formula, symmetry, method, remark, mixing energy relative to Ge3Sb2Se3Te3 and Ge3Sb2S3Te3 in the Cm structure [meV atom⁻¹]
Ge3Sb2Se2STe3, Cm, GGA-PBEsol, doubtful: the cell and its end members may not have kept one structure, 7.015
Ge3Sb2SeS2Te3, Cm, GGA-PBEsol, doubtful: the cell and its end members may not have kept one structure, -0.220